- beta-Si3N4 in P63/m, Ce on Si's site: DFT (r2SCAN) Δr(Ce) from the lattice site, q = -1 2.18 angstrom